DFT results

r²SCAN+rVV10 predicts that the reaction Mg* + NbCl5(g) → [1 Nb in Mg's place, with 3 Cl adsorbed]* + MgCl2(g) at a top Mg atom (originally bonded to 5 O) on clean MgO(100) (surface unit cell of 1.41 nm²) (remark: not checked against measurements) has an energy change of the conversion reaction of -1.42 eV.

r²SCAN+rVV10//rev-vdW-DF2 predicts that transfer of CH$_3$ from adsorbed Mo(CH$_3$) to the Mo(321) surface, leaving a Mo adatom (remark: the same calculation in rev-vdW-DF2 missed its lab check; no saddle, as the path falls straight to the products) has a forward barrier on the proposed reaction coordinate, measured from the adsorbed reactant of 0.08 eV.

r²SCAN with semicore states predicts that a Zn atom (bonded to 5 O at 1.92 to 2.21 Å) in amorphous indium gallium zinc oxide with an atomic ratio of In:Ga:Zn = 3:1:1 (defect-free, melt-quenched sample 4) (remark: such values missed their lab check; a learned potential made the glass) has a ⁶⁷Zn NMR quadrupolar coupling parameter C_Q of -25.8 MHz.

HSE06 on r²SCAN geometries predicts that a Ga atom (bonded to 4 O; 3.47 Å from the defect) at an O vacancy holding one H (charge +1; as H on metal; the missing O was bonded to 2 Ga and 1 Zn; nearest metals Ga at 1.9 Å, Zn at 2.7 Å, Ga at 3.1 Å, Zn at 3.2 Å and Ga at 3.3 Å) in low-density amorphous InGaZnO$_4$ (5.24 g/cm³) (remark: such values missed their lab check; a learned potential made the glass; the sign means little, as η is near 1) has a ⁷¹Ga C_Q of -21.4 MHz.

LAK on r²SCAN geometries predicts that a hydroxyl's H at an O vacancy holding two H (charge +2) in amorphous indium gallium oxide with an atomic In:Ga ratio of 3:1 (remark: such values missed their lab check, which had only other elements; a learned potential made the glass; some sites include a lasting rearrangement of the glass) has a ²H C_Q magnitude (mean of 4 sites) of 0.239 MHz, an unsigned quadrupolar coupling C_Q of the ²H nucleus, lowest value among 4 sites of 0.199 MHz, a highest absolute value of C_Q(²H) across 4 sites of 0.289 MHz and a 1σ spread in the magnitude of C_Q(²H) across 4 sites of 0.040 MHz.

optB88-vdW//rev-vdW-DF2 gives the reaction CCN* → CN* + C* on Rh(211) (remark: the same calculation in rev-vdW-DF2 missed its lab check) a transition-state energy relative to the adsorbed reactant of 0.86 eV.

HSE06 gives a platinum interstitial (Pt$_{i}$) in alpha-quartz SiO$_2$ (ground-state configuration in each charge state) (remark: not checked against measurements) a min eig(P$_{ij}$), elastic dipole tensor, q = +2, E$_F$ − E$_{VBM}$ = 0 (positive for expansion) of -6.5 eV, an intermediate principal value of the force dipole tensor (elastic dipole, positive for dilation of the crystal) in the +2 charge state, E$_F$ at the valence band top of 4.7 eV and a maximum principal elastic dipole, charge +2, E$_F$ − E$_{VBM}$ = 0 (positive for expansion) of 7.6 eV.

HSE06 on r²SCAN geometries gives an O atom (bonded to 4 In at 2.17 to 2.32 Å) in amorphous indium gallium zinc oxide with an atomic ratio of In:Ga:Zn = 2:1:1 (defect-free, melt-quenched sample 3) (remark: such values missed their lab check; a learned potential made the glass) a NQCC C_Q for ¹⁷O of -3.04 MHz.

LC-ωPBE-D3(BJ)/SMD//B3LYP-D4 gives the oxidation by aqueous H$_2$O$_2$ of the Si–Si bond in silicon modeled as a SiH$_2$(OH)–Si(SiH$_3$)$_3$ cluster (with 3 extra water molecules treated explicitly, 1 mol L⁻¹ etchant, oxidation via a multistep mechanism) (remark: this method missed its lab check) a Gibbs free energy of the reactant complex relative to the separated reactants at 25 °C of 22.6 kJ mol⁻¹, a Gibbs energy of activation for TS1 measured from the separated reactants (Si-O formation and H transfer, 25 °C) of 78.1 kJ mol⁻¹, a second-intermediate free energy referenced to the free reactants (adduct, 25 °C) of 39.9 kJ mol⁻¹, a Gibbs energy of the third transition state relative to the separated reactants (Si-O forms, Si-Si breaks, O-O breaks and H transfer, 25 °C) of 107.6 kJ/mol and a Gibbs free energy change from the separated reactants to the product complex at 25 °C of -469.4 kJ mol⁻¹.

rev-vdW-DF2 gives CH$_3$CH(CH$_3$)OH on the (111) surface of copper a change in zero-point energy upon adsorption of 0.02 eV, a net charge of the adsorbed species by Bader analysis of -0.01 e, a work function shift on adsorption at 1 adsorbate per 0.9 nm² of -0.87 eV and a top harmonic vibrational frequency of the adsorbed species of 3554 1/cm.

rev-vdW-DF2 predicts that the band of the antisymmetric N-H stretch of weakly hydrogen-bonded NH2 bonded to Si (9 modes per cell) on β-Si$_3$N$_4$(0001) (NH$_2$: 6.0 nm⁻², NH: 6.0 nm⁻²) (1.5 nm² supercell) has a mean internuclear distance r of the bonds taking part in the stretch of 1.021 Å.

r²SCAN+rVV10 predicts that one NH3 molecule in amorphous silicon oxycarbide with 9% C and no H (modelled as Si42C10O64) (at one cell's bottleneck, in a ring of 9 Si and 9 O atoms, centred 2.38 Å from the nearest atom of the undisturbed glass, closest contact H to O 2.22 Å, at the transition state) (remark: the glass is a bond-switching model; for the intact gas, which may also react with the glass) has a 7th highest harmonic frequency of the guest (host atoms fixed) of 420 1/cm, a 8th highest harmonic frequency of the guest (host atoms fixed) of 360 1/cm, a 9th highest harmonic frequency of the guest (host atoms fixed) of 280 1/cm, a 10th highest harmonic frequency of the guest (host atoms fixed) of 210 1/cm and a 11th highest harmonic frequency of the guest (host atoms fixed) of 150 1/cm.